cubic intermetallic ZrNbAl4 in F-43m (under biaxial strain of +0.5% in the (001) plane) was studied in PET-OMat-S (machine-learned potential), where its lowest optical phonon at the zone centre (negative if imaginary) equals 132.1 cm⁻¹.
Within PBEsol, tetragonal K2PoI6 in I4/m is found to have a density of 4.633 g/cm³, a mean distance to the nearest neighbour of 3.145 Å, a lattice constant a of 7.877 Å, a lattice constant c of 12.11 Å and a mean distance from the K site to its 8 nearest neighbours of 3.805 Å.
TaCr2Mn in F-43m was studied in optB88-vdW, where its density of states within about 0.2 eV of the Fermi level equals 0.724 states/eV per atom and its mean Fermi velocity equals 2.172 10⁵ m/s.
Within PBEsol, tetragonal BeZnSe2 (beryllium zinc selenide) in P-4m2 is found to have a volume of 19.5 Å³/atom.
tetragonal intermetallic WPtAl in P4/nmm was studied in PET-OMat-S (machine-learned potential) (remark: without LO-TO splitting), where its highest zone-center phonon equals 301 cm-1.
EuIrCuZn in R3m was studied in PBEsol, where its elastic constant C12 equals 74.24 GPa, its elastic constant C13 equals 24.85 GPa, its elastic constant C33 equals 101.6 GPa, its elastic constant C44 equals 21.06 GPa, its largest spin moment on one atom equals 6.633 μB and its Poisson's ratio (Hill average) equals 0.291.
Within r2SCAN, tetragonal Zn5Tl2S8 (zinc thallium sulfide) in I-4m2 is found to have a lowest optical phonon at the zone centre (negative if imaginary) of 39.42 cm⁻¹, a mean lattice thermal conductivity at 300 K of 5.381 W/(m K), a lattice thermal conductivity across the c axis at 300 K of 5.158 W/(m K), a lattice thermal conductivity along the c axis at 300 K of 5.828 W/(m K) and a mean lattice thermal conductivity at 300 K with a single isotope of each element of 5.463 W/(m K).
Within PBEsol, tetragonal K3Zn2F7 (potassium zinc fluoride) in I4/mmm ((100) biaxial strain, ε∥ = +2.4%, ε⊥ = 0) (remark: without LO-TO splitting) is found to have a highest zone-center phonon of 401 cm-1.